Simulation summary

compound, system, method, remark, instantaneous slab kinetic energy (t = 28 fs) [eV], instantaneous slab kinetic energy (t = 40.7 fs) [eV], instantaneous slab kinetic energy (t = 73.4 fs) [eV], instantaneous slab kinetic energy (t = 143.6 fs) [eV], instantaneous slab kinetic energy (t = 224.1 fs) [eV], instantaneous slab kinetic energy (t = 304.7 fs) [eV]
CH3-passivated Si(111) surface with every top Si atom bonded to one CH3, "one impact of a neutral 50 eV Ar atom, incident along the normal, aimed at a point 0.1 Å from the highest Si atom, on a line that passes 0.96 Å from H 2.3 Å above the top and 0.99 Å from H 2.3 Å above the top, slab at 0 K, depths below the host's highest atom, negative above it", r2SCAN molecular dynamics, "one trajectory, not a mean", 24.11, 30.87, 24.34, 7.92, 10.90, 8.91